Simulation summary

crystal, symmetry, system, expt., functional, remark, result
C6H4F4Cl2N2, P-1, -, -, HSE06+D3, -, computed band-gap energy 4.6 eV
VReSe3Te, Pm, "(001) biaxial strain, ε = -3%", -, r2SCAN+rVV10, -, electronic density of states near the Fermi level (within about 0.2 eV) 0.309 states/eV per atom
IrCu, Pm-3m, -, -, r²SCAN, -, mean atomic volume 13 A^3/atom
2H-WTe2, P63/mmc, "uniaxially strained by +1.5% along [11-20], zero transverse strain", -, HLE17, -, spectral reflectance at 589 nm 44.37 %; refractive index at a wavelength of 589 nm 4.364; extinction coefficient at 589 nm 1.614; refractive index at a wavelength of 193 nm 1.454; extinction coefficient at 193 nm 1.728
Fe2CoB2, Immm, -, -, SevenNet-0 (machine-learned potential), without LO-TO splitting, top zone-centre optical mode 888 cm-1
CoNiSi, P63/mmc, -, -, GGA-PBEsol, -, electronic density of states near the Fermi level (within about 0.2 eV) 0.730 states/eV per atom
NiAs-type MgS, P63/mmc, -, MgS (Fm-3m): formation enthalpy -84.39 kcal/mol (298 K), HSE, -, E_f -1.5 eV per atom
Ru7Ir, P4/mmm, -, -, GGA-PBEsol, doubtful: the cell is unstable against strain in DFT, elastic tensor component C11 568.2 GPa; elastic tensor component C12 110.3 GPa; elastic tensor component C13 216.7 GPa; elastic tensor component C33 579.4 GPa; elastic tensor component C44 153.3 GPa